Calculated properties

When the (100) facet of Cs₂TeCl₄Br₂ (No. 139) (3.8 Å film) is calculated with r2SCAN meta-GGA, the surface energy γ is 0.1 J m-2.
We ran r2SCAN meta-GGA on the (001) surface of IrAl2 (Cmcm) (23.1 Å film) and found that its surface energy γ is 1.8 J m-2.
We ran HSE06 hybrid DFT on the (100) facet of Hf₂Zr₃Rh₃ (No. 71) (5.1 Å film) (remark: doubtful: it includes the strain energy of another functional's geometry) and found that its surface energy γ is 2.2 J m-2.
When the (100) facet of TiCo₂NiSi₂ (No. 31) (5.4 Å film) is calculated with DFT-LDA (remark: doubtful: it includes the strain energy of another functional's geometry), the surface energy γ is 2.7 J m-2.
When the (10-10) facet of NbWMn₄ (No. 164) (4.1 Å film) is calculated with DFT (PBEsol) (remark: doubtful), the surface energy γ is 3.5 J m-2.
When the (010) surface of MgHgS2 (Cm) (3.8 Å film) is calculated with PET-OMAD-S (machine-learned potential), the surface energy γ is 0.3 J m-2.
We ran DFT (PBEsol) on the (100) surface of SrMg2In6 (Immm) (8.9 Å film) and found that its surface energy γ is 0.7 J m-2.
We ran r2SCAN meta-GGA on the (11-20) surface of MgCd2Se2Te (P3m1) (4.4 Å film) and found that its surface energy γ is 0.3 J m-2.
We ran DFT (PBEsol) on the (110) facet of VIrCuGa (No. 216) (18.9 Å film) and found that its surface energy γ is 2.0 J m-2.
When the (010) facet of Ga₄N₂PAs (No. 8) (3.5 Å film) is calculated with MACE-MPA-0 (machine-learned potential), the surface energy γ is 0.2 J m-2.
We ran vdW-DF2 on the (001) surface of Au5Zn2 (C2/c) (11.0 Å film) (remark: doubtful: it includes the strain energy of another functional's geometry) and found that its surface energy γ is 0.8 J m-2.
We ran HSE06 hybrid DFT on the (11-20) facet of In₂Ga₂N₃As (No. 156) (5.3 Å film) (remark: doubtful: it includes the strain energy of another functional's geometry) and found that its surface energy γ is 0.9 J m-2.
When the (100) facet of CaMnIrGe₂ (No. 119) (6.0 Å film) is calculated with DFT (PBEsol), the surface energy γ is 1.6 J m-2.
We ran EAM (force field) on the (001) facet of PtPd₈ (No. 139) (5.8 Å film) and found that its surface energy γ is 1.7 J m-2.
We ran DFT (PBEsol) on the (100) facet of MgPd₈ (No. 139) (8.3 Å film) and found that its surface energy γ is 2.0 J m-2.
When the (101) facet of Ta₄GeSi (No. 124) (7.9 Å film) is calculated with HSE06 hybrid DFT (remark: doubtful: it includes the strain energy of another functional's geometry), the surface energy γ is 2.6 J m-2.
We ran r2SCAN meta-GGA on the (11-20) facet of Ta₂NbCN₂ (No. 156) (8.9 Å film) and found that its surface energy γ is 3.0 J m-2.
We ran DFT-LDA on the (110) facet of TiIrCuAl (No. 216) (10.7 Å film) (remark: doubtful: it includes the strain energy of another functional's geometry) and found that its surface energy γ is 2.1 J m-2.
When the (010) surface of K2Ni3Se4 (Fddd) (7.8 Å film) is calculated with DFT (PBEsol), the surface energy γ is 0.8 J m-2.
When the (010) facet of LaYIrGa (No. 38) (4.2 Å film) is calculated with PET-OMat-S (machine-learned potential), the surface energy γ is 0.7 J m-2.
We ran PET-MAD-S 1.6 (machine-learned potential) on the (10-10) facet of Sc₆IrAs₂ (No. 189) (19.0 Å film) and found that its surface energy γ is 1.0 J m-2.
When the (100) facet of LaRuNiGa₂ (No. 129) (6.5 Å film) is calculated with r2SCAN+rVV10, the surface energy γ is 1.6 J m-2.
When the (010) facet of TlHgCl₃ (No. 62) (4.3 Å film) is calculated with HSE06 hybrid DFT (remark: doubtful: it includes the strain energy of another functional's geometry), the surface energy γ is 0.1 J m-2.
When the (001) facet of PtNiZn₃ (No. 15) (8.6 Å film) is calculated with WC (remark: doubtful: it includes the strain energy of another functional's geometry), the surface energy γ is 1.4 J m-2.
We ran HSE06 hybrid DFT on the (100) facet of LaSc₂Rh₉ (No. 12) (4.2 Å film) (remark: doubtful: it includes the strain energy of another functional's geometry) and found that its surface energy γ is 2.0 J m-2.
When the (11-20) surface of HfNb2WN4 (P-6m2) (5.9 Å film) is calculated with HSE06 hybrid DFT (remark: doubtful: it includes the strain energy of another functional's geometry), the surface energy γ is 2.3 J m-2.
When the (10-10) facet of Zr₆PdTe₂ (No. 189) (13.3 Å film) is calculated with DFT (PBEsol), the surface energy γ is 1.4 J m-2.
When the (11-20) facet of HfCuZn (No. 187) (10.7 Å film) is calculated with HSE06 hybrid DFT (remark: doubtful: it includes the strain energy of another functional's geometry), the surface energy γ is 1.8 J m-2.
When the (0001) facet of Mg₂In₇ (No. 162) (21.9 Å film) is calculated with r2SCAN meta-GGA, the surface energy γ is 0.6 J m-2.
We ran PET-OMAD-S (machine-learned potential) on the (10-10) surface of MgPdGa (P-62m) (21.3 Å film) and found that its surface energy γ is 1.1 J m-2.
We ran PET-OMat-S (machine-learned potential) on the (100) facet of TiFePt₂ (No. 139) (3.8 Å film) and found that its surface energy γ is 2.1 J m-2.
When the (001) surface of Sc2RhGeSi (C2/m) (8.4 Å film) is calculated with vdW-DF3-opt1 (remark: doubtful: it includes the strain energy of another functional's geometry), the surface energy γ is 1.5 J m-2.